DFT results

Calculations on I41/amd YSi2(001) on Fm-3m SrO(100), fit 2 with r2SCAN+rVV10 yield a shortest distance across of 1.79 Å and an interface dipole of 2.97 eV. With r2SCAN+rVV10, we obtain for hexagonal Pm(0001) grown on α-Li₂O(111) a shortest distance across of 2.38 Å and an interface dipole of 2.74 eV. With r2SCAN+rVV10, we obtain for cubic MgAg(110) grown on orthorhombic AlGaN₂(010) [wurtzite (10-10)], coincidence cell 3 a shortest distance across of 2.12 Å and an interface dipole of -0.676 eV. Calculations on cubic LaPt₂(111) grown on α-CaF₂(111), coincidence cell 3 with r2SCAN+rVV10 yield a shortest distance across of 2.51 Å and an interface dipole of 0.922 eV. Calculations on α-Li₂O(111) grown on trigonal SiO₂(10-10) with r2SCAN+rVV10 yield a shortest distance across of 1.61 Å. Calculations on hexagonal Hf(0001) grown on t-ZrO₂(101) with r2SCAN+rVV10 yield a shortest distance across of 2.09 Å and an interface dipole of 1.07 eV. Calculations on cubic SrTiO₃(100) grown on sulvanite-type Cu₃VSe₄(100) with r2SCAN+rVV10 yield a shortest distance across of 1.82 Å. Calculations on tetragonal TiAl(001) grown on hexagonal ZnO(10-10) with r2SCAN+rVV10 yield a shortest distance across of 1.93 Å and an interface dipole of 0.317 eV. With r2SCAN+rVV10, we obtain for tetragonal Ti₅Se₄(110) grown on tetragonal CaO₂(001) a shortest distance across of 1.67 Å and an interface dipole of -0.524 eV. With r2SCAN+rVV10, we obtain for cubic VN(100) grown on B1 MgO(100), coincidence cell 2 a shortest distance across of 2.54 Å and an interface dipole of 0.524 eV. Calculations on MAX-phase Ti₂GaN(0001) grown on 4H SiC(0001)A, coincidence cell 2 with r2SCAN+rVV10 yield a shortest distance across of 2.19 Å. With r2SCAN+rVV10, we obtain for hexagonal close-packed Lu(0001) grown on 4H SiC(0001)A a shortest distance across of 2.26 Å and an interface dipole of -0.185 eV. Calculations on Fm-3m VH2(111) on Fm-3m MgO(100) with r2SCAN+rVV10 yield a shortest distance across of 2.28 Å and an interface dipole of 0.838 eV. Calculations on P63/mmc Ti(0001) on Fm-3m BaF2(111) with r2SCAN+rVV10 yield a shortest distance across of 2.13 Å and an interface dipole of 3.18 eV. With r2SCAN+rVV10, we obtain for rhombohedral PdCoO₂(01-12) grown on 2H delafossite AgAlO₂(10-10) a shortest distance across of 1.84 Å and an interface dipole of 0.211 eV. Calculations on Pm-3m AuZn(110) on P21/m HfSe3(001) with r2SCAN+rVV10 yield a shortest distance across of 2.55 Å and an interface dipole of -0.0865 eV.